Calculated properties

1. tetragonal TiRuIr6 (space group No. 123): hybrid DFT (HSE06) atomic volume 14.0 Å³/atom
2. Fr2CuAgTiSe4 (space group C222): hybrid DFT (HSE06) (remark: without LO-TO splitting) ω_max(Γ) 337 cm^-1
3. monoclinic LaAg3Al (space group No. 8): rev-vdW-DF2 DOS within ~0.2 eV of EF 0.490 states/eV per atom
4. SbGaTe3 (space group P21/m): r2SCAN+rVV10 atomic volume 32.3 Å³/atom
5. tetragonal V2RhPt (space group No. 123): PBEsol+DMFT largest lasting magnetic moment of any d shell in the paramagnetic regime 0.338 Bohr magnetons, largest instantaneous d-shell magnetic moment 1.926 Bohr magnetons, quasi-particle mass in units of the bare band mass 1.353
6. triclinic KVOBr3Cl (space group No. 1), biaxially strained by +1.5% in the (001) plane: GLLB-SC calculated E_gap 1.63 eV
7. rhombohedral Pb3MgSe2Te2 (space group No. 160), (10-10) plane strained biaxially by +2%, remaining dimensions unchanged: DFT (LDA) ΔE vs. the undeformed cell 8.259 meV/atom, average in-plane stress (tensile positive) 2.268 GPa
8. cubic ZrAuAl (space group No. 216), biaxially strained by +1% in the (001) plane: EAM (force field) atomic volume 22.7 Å³/atom
9. hexagonal CuIn (space group No. 194), under uniaxial strain of -3% in the [1-100] direction: DFT (PBEsol) (remark: doubtful: the k-mesh, or the interpolation on it, may be too coarse; without LO-TO splitting) ω_max(Γ) 242 cm^-1
10. tetragonal NaZnAsO4 (space group No. 82): DFT (LDA) (remark: doubtful: it relaxed to a cell whose proportions differ from the given one's by over 8%) atomic volume 13.2 Å³/atom
11. monoclinic Y6C3Se2S (space group No. 12), at a pressure of 3 GPa: DFT (r2SCAN) atomic volume 19.3 Å³/atom
12. CaYB2O6 (space group R-3): DFT (r2SCAN) formation energy per atom -2.93 eV atom⁻¹